Calculated properties

MACE-MPA-0 (machine-learned potential) gives ScBP2 (No. 8) a formation energy of -0.55 eV/atom.
GGA-PBEsol predicts that Sc3AlO6 (No. 146) (remark: doubtful: it includes the strain energy of another functional's geometry) has a formation energy of -3.43 eV/atom.
GGA-PBE gives Ti6ZnAlC2 (No. 123) (remark: doubtful: it includes the strain energy of another functional's geometry) a formation energy of -0.57 eV/atom.
GGA-PBE predicts that Ti3VO8 (No. 186) (remark: doubtful: it includes the strain energy of another functional's geometry) has a formation energy of -2.75 eV/atom.
GGA-PBE predicts that ordered In0.25Al0.75N (No. 156) has a formation energy of -0.94 eV/atom.
MACE-MPA-0+D3(BJ) (machine-learned potential) gives InAlN2 (P3m1) a formation energy of -0.70 eV/atom.
revPBE predicts that PbSnPBi (R3m) has a formation energy of 0.22 eV/atom.
GGA-PBE gives CsAs4F13 (No. 82) (remark: doubtful: it includes the strain energy of another functional's geometry) a formation energy of -2.25 eV/atom.